strontium hexafluorozirconate (SrZrF6) [Cmme]
functional: PBE0
mean atomic volume: 13.9 Å³ per atom

Sr2TiSiN4 [I-4]
functional: HSE06
theoretical band gap: 3.87 eV